DFT results

Mo2 S8 V1 W1 in Pmm2 by PBE+D3(BJ) -> density of states within about 0.4 eV of the Fermi level 0.243 states/eV per atom
C1 N3 Nb4 in P3m1, ordering with P3m1 symmetry, 12% of pairs unlike by DFT (LDA) -> density of states within about 0.4 eV of the Fermi level 0.407 states/eV per atom, energy relative to the P-6m2 order -21.49 meV/atom
inverse spinel Fe$_3$O$_4$ by DFT-r2SCAN -> density of states within about 0.4 eV of the Fermi level 0.430 states/eV per atom, largest spin moment on one atom 3.788 μB [experiment: ordered moment = 4 μB (powder, for Fe, 298 K, A (tetrahedral) site, room temperature uncertain)]
PdNi7Ge4Si4 in Pm by r2SCAN+SOC -> density of states within about 0.4 eV of the Fermi level 0.288 states/eV per atom
Al3 C5 Zr3 in P6$_3$/mmc, +3% uniaxial deformation along [0001] by DFT-PBEsol -> density of states within about 0.4 eV of the Fermi level 0.096 states/eV per atom, energy relative to the unstrained cell 10.76 meV/atom, uniaxial stress, positive in tension 9.399 GPa
HfZr2Ta3N6 in Pmm2, +1% biaxial strain in the (010) plane, other dimensions held by DFT-PBEsol -> density of states within about 0.4 eV of the Fermi level 0.359 states/eV per atom
O8 V1 W1 Zr2 in Cmmm by LAK -> density of states within about 0.4 eV of the Fermi level 0.221 states/eV per atom, spin polarisation near the Fermi level 88.33 %, largest spin moment on one atom 2.322 μB
C6 Nb1 Ta5 in C2/m by DFT-PBEsol -> density of states within about 0.4 eV of the Fermi level 0.313 states/eV per atom
As1 Cl1 V1 in Amm2, -2.4% uniaxial deformation along [001] by PBE+D3(BJ) -> density of states within about 0.4 eV of the Fermi level 0.664 states/eV per atom, largest spin moment on one atom 1.323 μB, energy relative to the unstrained cell 2.640 meV/atom, uniaxial stress, positive in tension -1.801 GPa
Mo1 Nb1 O8 Ti2 in C2/m by r2SCAN+rVV10 -> density of states within about 0.4 eV of the Fermi level 0.209 states/eV per atom, spin polarisation near the Fermi level 50.44 %, largest spin moment on one atom 2.126 μB
Co3 Pd1 Si8 in Cmmm by r2SCAN+rVV10 -> density of states within about 0.4 eV of the Fermi level 0.238 states/eV per atom
Ge3 Sc2 Se6 in R3m by r2SCAN+rVV10 -> density of states within about 0.4 eV of the Fermi level 0.180 states/eV per atom